Computed values

Task: estimate the the Boltzmann equation for a metal (on r2SCAN's electron-phonon coupling, with PBEsol's spin-orbit correction) result for Hf4N3 (space group R-3m).
Answer: r2SCAN electron mean free path at 300 K, including any spin-orbit correction 4.6 nm, electron-phonon resistivity ρ_e-ph at T = 300 K 35.96 μΩ·cm, 300 K resistivity of 8-nm-wide square nanowires from r2SCAN, corrected for spin-orbit interaction where applicable 44.5 μΩ·cm, electron transport relaxation time τ_tr at 300 K (Drude model, r2SCAN, incl. any SOC correction) 7.8 fs, r2SCAN electrical resistivity anisotropy ratio (max/min, including any SOC correction) 1.48 and electrical resistivity due to phonon scattering at 300 K in the direction of highest conductivity (r²SCAN plus any spin-orbit coupling correction) 28.18 μΩ·cm

Task: estimate the phonons alone in r2SCAN, at 300 K result for Heusler ScCu2In (space group Fm-3m).
Answer: r2SCAN electron mean free path at 300 K, including any spin-orbit correction 10.3 nm and phonon-limited electrical resistivity at 300 K (r2SCAN, including any spin-orbit correction) 14.18 μΩ·cm